Comparing methods with experiment: density

α-CeC2. Experiment gives 5.59 g/cm³ (CaC2 type) and 5.56 g/cm³ (X-ray density). Calculations give 5.97 g/cm³ with r2SCAN+rVV10, 5.87 g/cm³ with r2SCAN and 6.07 g/cm³ with PBE.

Ca4Mg[B4O6(OH)6](CO3)2 (C2/m). Experiment gives 2.77 g/cm³ (borcarite, measured specific gravity). Calculations give 2.82 g/cm³ with r2SCAN+rVV10.

hörnesite (Mg3(AsO4)2·8H2O). In the lab it is 2.6 g/cm³ (hoernesite), 2.57 g/cm³ (hoernesite, X-ray cell), 2.61 g/cm³ (hoernesite, monoclinic) and 2.602 g/cm³ (hörnesite, calculated from X-ray cell). Calculations give 2.71 g/cm³ with r2SCAN+rVV10.

CrBr2 (C2/m). Measurements give 4.236 g/cm³ (monoclinic, 298 K) and 4.356 g/cm³ (monoclinic, directly observed density). Calculations give 4.374 g/cm³ with rVV10, 4.44 g/cm³ with r2SCAN+rVV10, 4.39 g/cm³ with r2SCAN+U+rVV10 and 4.13 g/cm³ with r2SCAN.

alpha-Hg3S2Cl2. Experiment gives 6.827 g/cm³ (corderoite, from X-ray cell). Calculations give 6.95 g/cm³ with HSE06+D3 and 6.85 g/cm³ with r2SCAN+rVV10.

Li2S (Fm-3m). Experiment gives 1.66 g/cm³ and 1.64 g/cm³. Calculations give 1.764 g/cm³ with LDA and 1.81 g/cm³ with HSE06+D3.

pyrite-type OsS2 (Pa-3). Measurements give 9.47 g/cm³ (cubic), 9.59 g/cm³ (erlichmanite (pyrite type), calculated from X-ray cell) and 9.52 g/cm³ (erlichmanite, pyrite type). Calculations give 9.31 g/cm³ with PBE, 9.577 g/cm³ with PBEsol, 9.6 g/cm³ with HSE06, 9.42 g/cm³ with r2SCAN and 9.49 g/cm³ with r2SCAN+rVV10.

pinchite (Hg5O4Cl2). Experiment gives 9.5 g/cm³ (pinchite, natural mineral specimen, specific gravity) and 9.26 g/cm³ (pinchite, X-ray density). Calculations give 9.14 g/cm³ with r2SCAN+rVV10 and 8.93 g/cm³ with r2SCAN.